Computed values

CaLa2O4 (calcium lanthanum oxide) [Fd-3m] / r2SCAN / theoretical lowest direct bandgap: 4.418 eV
Al6Si5 (aluminum silicide) [R-3c], +2% [0001] uniaxial strain / QSGW / theoretical lowest direct bandgap: 1.224 eV
Ga7P5As2 [I-4m2] / HSE06 / theoretical lowest direct bandgap: 2.126 eV
Sc2CuInO5 (scandium copper indium oxide) [P3m1], under an applied pressure of 6 GPa / Hartree-Fock / theoretical lowest direct bandgap: 8.099 eV
tetragonal CHN / r²SCAN+rVV10 / theoretical lowest direct bandgap: 7.547 eV
C3H6NSb [C2/c], under an applied pressure of 3 GPa / HSE06+D3(BJ) / theoretical lowest direct bandgap: 4.164 eV
CdO [F-43m] / r2SCAN (remark: doubtful: the gap is so narrow that the bands may be crossed or inverted) / theoretical lowest direct bandgap: 0.042 eV [measured: CdO (rock salt, Fm-3m): smallest direct gap = 2.3 eV]
C12H8AuN5O3 [C2] / HSE06+D3(BJ) / theoretical lowest direct bandgap: 2.416 eV / directionally averaged hole effective mass (harmonic mean): 1.613 m_e